Calculated properties

crystal, theory, d_min(adatom–Ag) at the lowest-energy adsorption site [Å], h_ad at the global-minimum site (zero at the clean surface's outermost atom) [Å], Bader partial charge at the energetically preferred site [e], absolute Hirshfeld spin moment of the adatom at its most stable site [Bohr magnetons], ΔE_hcp-fcc [eV]
isolated N adatom on Ag(111), r²SCAN+rVV10, 2.07, 1.15, -0.82, 0.35, 0.128